DFT results

PrMgCu2 (space group P63/mmc) by r2SCAN meta-GGA => density 6.06 g/cc, decomposition energy (negative if stable) 27 meV per atom, density of states at the Fermi level 0.87 per eV per atom
Y₅S₄ (space group R-3m) by r2SCAN meta-GGA => density 4.63 g/cc, decomposition energy (negative if stable) 26 meV per atom, E_coh 5.60 eV/atom, density of states at the Fermi level 0.56 per eV per atom
BiPaO₄ (space group I4₁/amd) by DFT (PBEsol) => density 10.37 g/cc
cubic Rb₂Te by r2SCAN+rVV10 => density 3.26 g/cc, decomposition energy (negative if stable) 8 meV per atom, E_coh 2.58 eV/atom; vs lab value: Rb2Te (phase not stated): density 3.62 g/cm³ (pycnometric)